Computed values

Compound & Symmetry & Functional & Remark & Energy of mixing from BaO and CaO in the Fm-3m structure [meV/atom] \\
\hline
ordered Ba$_{0.5}$Ca$_{0.5}$O & P4/mmm & PBEsol+D3(BJ) & doubtful: it includes the strain energy of another functional's geometry & 209.9 \\